First-principles data

Compound, Theory, Interface energy [J/m²]
ZnO(0001)/CaAg interface, DFT-r2SCAN, -2.47
ZnS(110)/LaSn3 interface, DFT-r2SCAN, -0.86